Simulation summary

With DFT (r2SCAN), we obtain for Zr2Ir [Pnma] a B_0 of 141 GPa.